{"compound": "LiSn3Se4", "space_group": "I4/mmm", "method": "r2SCAN+rVV10", "shear modulus G [GPa]": 25, "Young's modulus [GPa]": 65}
{"compound": "ordered ZnSe0.8S0.2", "space_group": "P3m1", "method": "r2SCAN+rVV10", "bulk modulus [GPa]": 70}